First-principles data

Calculations on HfO2: polar orthorhombic HfO2 with 2 H added, in charge state +2, structure 54b5c4 with PBEsol yield an E − E_start of -0.41 eV.